Computed values

Al6P2As3Sb in Cm, #8 / DFT (PBEsol) (remark: doubtful: it includes the strain energy of another functional's geometry) / formation energy from the elements -0.4 eV/atom